DFT results

TiMgTm₂O₆ [P2₁/c] by r2SCAN+rVV10 → density 7.75 g/cc, energy relative to competing phases -16 meV per atom
BeNa₂SiO₄ [P2₁/c] by r²SCAN → density 2.85 g/cc, energy relative to competing phases -19 meV per atom, E_coh per atom 5.43 eV per atom
Zr2CAs [P63/mmc] by GGA-PBEsol → density 6.99 g/cc, energy relative to competing phases 16 meV per atom, electronic DOS g(E_F) 0.72 per eV per atom
Ca3Ag4Al7 [C2/m] by r²SCAN → density 4.40 g/cc, energy relative to competing phases 35 meV per atom, E_coh per atom 3.35 eV per atom, electronic DOS g(E_F) 0.37 per eV per atom